Calculated properties

Within GGA-PBEsol, LiZnN in F-43m, #216 is found to have an arithmetic mean of the Voigt and Reuss shear moduli of 93.01 GPa, a Hill Young's modulus E_H of 224.0 GPa, an elastic stiffness c11 of 291.5 GPa, an elastic stiffness c12 of 43.67 GPa and an elastic stiffness c44 of 76.66 GPa.

Ag2HgSiSeTe3 in Cm was studied in GGA-PBEsol, where its arithmetic mean of the Voigt and Reuss shear moduli equals 13.15 GPa, its Hill Young's modulus E_H equals 35.72 GPa, its Hill-averaged Poisson ratio equals 0.358, its speed of sound (longitudinal, polycrystalline) equals 3.031 km/s, its shear sound speed (polycrystalline) equals 1.424 km/s and its Debye characteristic temperature from elastic data equals 155.3 K.

Within PET-OMAD-S+D3(BJ) (machine-learned potential), Ca2SCl2 in P-3m1 is found to have an arithmetic mean of the Voigt and Reuss shear moduli of 18.05 GPa, a Hill Young's modulus E_H of 45.40 GPa, an elastic stiffness c11 of 72.48 GPa, an elastic stiffness c12 of 22.82 GPa, an elastic stiffness c13 of 19.11 GPa and an elastic stiffness c33 of 34.15 GPa.

Within GGA-PBEsol, Hg4S3Se in P3m1, #156 is found to have an arithmetic mean of the Voigt and Reuss shear moduli of 15.29 GPa, a Hill Young's modulus E_H of 42.12 GPa, an elastic stiffness c11 of 79.09 GPa, an elastic stiffness c12 of 50.17 GPa, an elastic stiffness c13 of 41.68 GPa and an elastic stiffness c33 of 90.57 GPa.